Simulation summary

r2SCAN+rVV10 predicts that a parallel bilayer of boron phosphide on MoS2 in AbA Ab stacking (site order bottom to top, uppercase = anion, coherently strained layers) (remark: not checked against measurements) has an energy relative to AbA Bc stacking of 44.29 meV per unit cell, an interlayer spacing between the facing atomic planes of 3.682 Å and an electrostatic potential step (vacuum above minus below) of 111.9 mV.

ωB97M-V/C-PCM//B3LYP-D4 gives Si(OH)2(OSiH3)(CH2CH3) + H3PO4 = Si(OH)2(CH2CH3)(OP(O)(OH)2) + SiH3(OH) (aqueous, forward reaction) (1 mol dm⁻³ in pure water, undissociated forms, no explicit solvent) (remark: checked against only a few measurements) a Gibbs energy of reaction at 25 °C of 5.2 kJ/mol.

scalar-relativistic r2SCAN predicts that an isolated neutral Mn–Rb atom pair (lowest of the calculated electronic states) has an energy of the next electron configuration found above the lowest (1.2 Å apart) of 0.05 eV, an energy of the next electron configuration found above the lowest (1.3 Å apart) of 0.04 eV, an energy of the next electron configuration found above the lowest (1.4 Å apart) of 0.14 eV, an energy of the next electron configuration found above the lowest (1.5 Å apart) of 0.21 eV, an energy of the next electron configuration found above the lowest (1.6 Å apart) of 0.16 eV and an energy of the next electron configuration found above the lowest (1.8 Å apart) of 0.34 eV.

DD-RSH-CAM predicts that beryllium substituting for hafnium in tetragonal HfO2 (remark: this charge state isn't settled) has a distance from the Be atom to its nearest neighbour, O (charge +2) of 1.69 Å, a displacement of the Be atom from the lattice site (charge +2) of 0.90 Å, a distance from the Be atom to its nearest neighbour, O (charge +1) of 1.66 Å, a displacement of the Be atom from the lattice site (charge +1) of 0.68 Å, a distance from the Be atom to its nearest neighbour, O (charge -2) of 1.63 Å and a displacement of the Be atom from the lattice site (charge -2) of 0.97 Å.

transition-state theory on RPBE//r2SCAN+rVV10 gives the etch step (*Si)3SiH + I(g) → (*Si)3Si• + HI(g) (I• taking H) on Si(111), with one H on each top Si atom (1.15 nm² cell) (remark: r2SCAN+rVV10 missed its lab check on barriers; semilocal DFT tends to lower or remove radicals' barriers; the products lie above the transition state; the saddle may be that of another motion) a log10 of the rate constant of crossing the barrier in s⁻¹ (from the adsorbed state, 25 °C) of 7.6, a log10 of the rate constant of crossing the barrier in s⁻¹ (from the adsorbed state, 250 °C) of 10.5 and a log10 of the rate constant of crossing the barrier in s⁻¹ (from the adsorbed state, 600 °C) of 12.0.

harmonic transition-state theory on rev-vdW-DF2 predicts that the surface step Ru(C2H5)* + H* → Ru* + C2H6* on a Ru(0001) surface (remark: this method missed its lab check on barriers; only an estimate, as no saddle converged) has a log10 of the forward rate constant in s⁻¹ (200 °C, per site at unit coverages) of 4.6, a log10 of the forward rate constant in s⁻¹ (300 °C, per site at unit coverages) of 6.2, a log10 of the forward rate constant in s⁻¹ (400 °C, per site at unit coverages) of 7.4 and a log10 of the backward rate constant in s⁻¹ (300 °C, per site at unit coverages) of 9.6.

r²SCAN predicts that gadolinium-doped wurtzite Al0.67Sc0.33N (2.08% of cation sites) (σ = 0, Al31Sc16GdN48 SQS (one configuration), lowest path found for P reversal of 48 f.u., no constraint on the path) (remark: not checked against measurements) has a switching barrier of 63.0 meV per formula unit.

ωB97M-V//ωB97X-D3(BJ) gives dissociative electron attachment to gas-phase W(N2) giving W⁻ + N2 (remark: not checked against measurements; includes a large, rough spin-orbit shift; a ground state's spin is unsure) a thermochemical threshold energy at 0 K of -0.32 eV.